Simulation summary

* (111) surface of iridium with 25% of its fcc hollows occupied by oxygen in a 2×2 superstructure, surface Ir atom (bonded to 9 Ir, and to O of the adsorbate; 1.2 Å below the adsorbate-free surface's top heavy atom) beside intact adsorbed EtCOOH, coverage 0.98 per nm²: r2SCAN on r2SCAN+rVV10 geometries (remark: at best metastable, as a reacted form is lower) Bader charge of Ir (ground state) 0.17 e, Bader charge of Ir (with the core hole, counting its charge) 0.00 e